the reaction Ru(CH2CHCHCH2)(PhEt)* → Ru(cyclo[C(CHCH3)CHCHCHCHCH])(CH2CHCHCH2)* + H* on Ru(10-11) (PhEt: ethylbenzene) was studied in r2SCAN+rVV10//rev-vdW-DF2 (remark: the same calculation in rev-vdW-DF2 missed its lab check; the barrier may be far too high, as the path may not begin at the reactant's lowest pose), where its activation energy (E_a) relative to the adsorbed reactant state equals 0.84 eV and its transition-state level on the energy profile, with the gas-phase reactant as zero equals -4.84 eV.